{"compound": "monoclinic Br1 Cl2 I3 Rb6", "space_group": "C2, #5", "method": "r²SCAN", "formation energy [eV/atom]": -2.0}
{"compound": "tetragonal Al5 Cu4 Rh1", "space_group": "P4/m, #83", "method": "PET-OMAD-S (machine-learned potential)", "remark": "doubtful: it relaxed to a cell whose proportions differ from the given one's by over 8%", "formation energy [eV/atom]": -0.4}
{"compound": "η-Ti3N2", "space_group": "R-3m, #166", "method": "RPA@r2SCAN", "formation energy [eV/atom]": -1.5}
{"compound": "orthorhombic Br2 Cl1 Cs3", "space_group": "Cmcm, #63", "method": "SevenNet-l3i5 (machine-learned potential)", "formation energy [eV/atom]": -1.9}
{"compound": "GeSnC3", "space_group": "R-3m", "method": "SCAN+rVV10", "formation energy [eV/atom]": 0.9}
{"compound": "trigonal Hf1 N4 Nb2 Ru1", "space_group": "P3m1, #156", "method": "GGA-PBEsol", "formation energy [eV/atom]": -0.8}
{"compound": "rhombohedral Ba1 Ga2 O6 Pb1", "space_group": "R-3, #148", "method": "MACE-MPA-0 (machine-learned potential)", "formation energy [eV/atom]": -1.9}
{"compound": "orthorhombic B3 Ga1 N2 P2", "space_group": "Imm2, #44", "method": "rev-vdW-DF2", "formation energy [eV/atom]": -0.1}
{"compound": "Ni7Ag", "space_group": "Fm-3m", "method": "HSE", "remark": "doubtful", "formation energy [eV/atom]": 0.0}
{"compound": "hexagonal Ba2 Ge1 Si1 Zn2", "space_group": "P-6m2, #187", "method": "LDA", "formation energy [eV/atom]": -0.5}
{"compound": "tetragonal Hf1 Nb1 Sn1", "space_group": "I4mm, #107", "method": "PET-OMat-S (machine-learned potential)", "formation energy [eV/atom]": -0.2}
{"compound": "tetragonal Al3 In1 Sb4", "space_group": "I-42m, #121", "method": "HSE", "remark": "doubtful: it includes the strain energy of another functional's geometry", "formation energy [eV/atom]": -0.3}
{"compound": "cubic Hf2 In1 Mg1", "space_group": "Fm-3m, #225", "method": "r²SCAN", "formation energy [eV/atom]": 0.0}
{"compound": "trigonal Al2 C4 Ti3 W3", "space_group": "P3m1, #156", "method": "GAM", "formation energy [eV/atom]": -0.1}
{"compound": "tetragonal Hf2 Nb1 Sb1", "space_group": "P4/mmm, #123", "method": "AM05", "formation energy [eV/atom]": -0.3}
{"compound": "La4Se3S", "space_group": "Pm-3m", "method": "LDA", "formation energy [eV/atom]": -2.1}
{"compound": "Fe4Ir", "space_group": "I4/m", "method": "HSE", "formation energy [eV/atom]": -0.2}
{"compound": "rhombohedral In2 N4 Sc1 Y1", "space_group": "R-3m, #166", "method": "GGA-PBEsol", "formation energy [eV/atom]": -0.9}
{"compound": "orthorhombic S1 Se1 Zr2", "space_group": "Imma, #74", "method": "optB88-vdW", "remark": "doubtful: it includes the strain energy of another functional's geometry", "formation energy [eV/atom]": -1.4}
{"compound": "hexagonal B6 Hf2 Ti1", "space_group": "P6/mmm, #191", "method": "HSE", "remark": "doubtful: it includes the strain energy of another functional's geometry", "formation energy [eV/atom]": -1.1}
{"compound": "LaInSiSn", "space_group": "Pmmm", "method": "LDA", "formation energy [eV/atom]": -0.5}
{"compound": "orthorhombic C4 Mo1 Ta3", "space_group": "Pmmm, #47", "method": "r2SCAN+SOC", "formation energy [eV/atom]": -0.5}
{"compound": "triclinic As1 F4 O4 Sb3", "space_group": "P1, #1", "method": "HSE06+D3(BJ)", "remark": "doubtful: it relaxed to a cell whose proportions differ from the given one's by over 8%", "formation energy [eV/atom]": -1.7}
{"compound": "Zr3SiC", "space_group": "Pm-3m", "method": "GGA-PBEsol", "formation energy [eV/atom]": -0.5}
{"compound": "AgInP2Se5S", "space_group": "P1", "method": "SevenNet-0+D3(BJ) (machine-learned potential)", "formation energy [eV/atom]": -0.3}
{"compound": "SrAuO2", "space_group": "C2/m", "method": "r2SCAN+D3(BJ)-ATM", "formation energy [eV/atom]": -1.7}
{"compound": "rhombohedral Al7 As3 P2 Sb2", "space_group": "R3m, #160", "method": "HSE", "formation energy [eV/atom]": -0.5}
{"compound": "monoclinic Ga2 In3 Sb5", "space_group": "Cm, #8", "method": "r²SCAN", "formation energy [eV/atom]": -0.2}
{"compound": "tetragonal Hf1 N4 Nb1 Ti2", "space_group": "I4/mmm, #139", "method": "N12", "formation energy [eV/atom]": -1.5}
{"compound": "Sc2AuGa3", "space_group": "P3m1", "method": "r²SCAN", "formation energy [eV/atom]": -0.7}
{"compound": "SnAsSe", "space_group": "Pnna", "method": "GGA-PBEsol", "remark": "doubtful: it includes the strain energy of another functional's geometry", "formation energy [eV/atom]": -0.2}
{"compound": "monoclinic Cu2 O3 S1 Sc2", "space_group": "Cm, #8", "method": "r²SCAN", "formation energy [eV/atom]": -2.2}